Computed values

| crystal | symmetry | system | measured | method | remark | result |
|---|---|---|---|---|---|---|
| Al2AsSb | P-4m2, #115 | under uniaxial strain of -2% in the [100] direction | - | rVV10 | - | m_e* 0.13 m₀ |
| 4H-SiC | - | under uniaxial strain of +0.5% in the [0001] direction | unstrained SiC (3C, F-43m): smallest direct gap 6.0 eV (298 K) | HSE06@PBE | - | calculated direct band gap 4.390 eV |
| In5Ga3Te8 | P3m1, #156 | - | - | r2SCAN | doubtful: it includes the strain energy of another functional's geometry | formation energy from the elements -0.45 eV per atom |
| cubic perovskite KNiF3 | Pm-3m | +1.5% biaxial strain in the (001) plane | - | PBE | not the ground state | lowest zone-center optical phonon frequency (negative if imaginary) 118.0 1/cm |